Computed values

## a bilayer of ZrSSe (S-Zr-Se from the bottom) on PtSe2 in AbC BcA stacking, sites lettered from the bottom, anions in capitals, strained to a common lattice
rev-vdW-DF2 results
remark: not checked against measurements
calculated band gap Eg: 0.6 eV

## wurtzite BeO with Mg on 16.7% of the cation sites, stress-free, one quasi-random Be40Mg8O48 cell
HSE06 on r2SCAN+rVV10 geometries results
remark: this method missed its lab check
calculated band gap Eg (counting any defect levels): 8.2 eV

## K_Sr–V_O co-doped perovskite SrHfO3 (2 K_Sr and 1 V_O in 8 formula units), most stable configuration found, stress-free, Pm symmetry
HSE06 on r2SCAN+rVV10 geometries results
remark: not checked against measurements
calculated band gap Eg: 4.2 eV

## monoclinic (P21/c) HfO2 with Sc on 6.25% of the cation sites and compensating vacancies on 1.56% of the O sites, clamped to the polar phase's (001) plane at -1% biaxial strain, in its own lowest orientation, one quasi-random Hf30Sc2O63 cell
DFT-r2SCAN results
remark: not checked against measurements
calculated band gap Eg (counting any defect levels): 4.2 eV

## ZnO:Be (25 cat%), layered hexagonal structure with the layers fixed flat, in-plane cell vectors of the wurtzite phase's (0001) plane scaled by -1% biaxial strain, one special quasi-random Zn36Be12O48 cell
HSE06 on r2SCAN+rVV10 geometries results
remark: this method missed its lab check
calculated band gap Eg (counting any defect levels): 3.4 eV

## P42/nmc-phase Hf0.5Zr0.5O2 whose cation sites are 6.25% Al and whose anion sites are 3.12% H, 0 GPa, Hf15Zr15Al2O62H2 quasirandom supercell, single configuration
DFT-HSE06 results
remark: not checked against measurements; the tetragonal cell is distorted, and is tetragonal only on average
calculated band gap Eg (counting any defect levels): 5.6 eV

## ZrO2 in the monoclinic P21/c phase with cation-site fractions of 12.5% Y and 6.25% Ge and a compensating O-site vacancy fraction of 3.12%, 0 GPa, Zr26Y4Ge2O62 quasirandom supercell, single configuration
HSE06 on r2SCAN+rVV10 geometries results
remark: not checked against measurements
calculated band gap Eg (counting any defect levels): 5.0 eV

## a (111) superlattice of perovskite SrTiO3 and BaZrO3, 2 and 2 cation planes in turn, stress-free, space group P1
DD-PBE0 on r2SCAN+rVV10 geometries results
remark: not checked against measurements
calculated band gap Eg: 4.0 eV

## polar orthorhombic (Pca21) ZrO2 with Ga on 6.25% of the cation sites and compensating vacancies on 1.56% of the O sites, (111) film at 0% biaxial strain, one quasi-random Zr30Ga2O63 cell, uniform polarization reversal with the polar and spacer layers swapping roles
HSE06 on r2SCAN+rVV10 geometries results
calculated band gap Eg (at the transition state): 5.2 eV

## polar orthorhombic (Pca21) Hf0.5Zr0.5O2 with Ce on 12.5% of the cation sites, (001) film at 0% biaxial strain, one quasi-random Hf14Zr14Ce4O64 cell, uniform polarization reversal with the polar and spacer layers swapping roles
HSE06 on r2SCAN+rVV10 geometries results
calculated band gap Eg (at the transition state): 4.0 eV

## monolayer GaSe-type AlTe on a polar monolayer of α-In2Se3-type In2S3, 1×1 on 1×1 cells, the polar layer strained to fit, the polar layer's dipole towards GaSe-type AlTe, which lies on its fourfold side
optB86b-vdW results
remark: not checked against measurements
calculated band gap Eg: 0.8 eV

## α-PbO2-type TiO2 with 1 In for Ti and 1 Ta for Ti in 16 formula units, lowest arrangement found, stress-free, space group P1
HSE06 on r2SCAN+rVV10 geometries results
remark: not checked against measurements; the α-PbO2-type cell's phonons weren't tested
calculated band gap Eg: 4.3 eV